We ran r²SCAN on the (100) surface of InAlN2 (Pna21) and found that its surface energy is 1.85 J/m^2. When the (02-27) surface of Fe6Zn (R-3m) is calculated with r²SCAN, the surface energy is 2.23 J/m^2.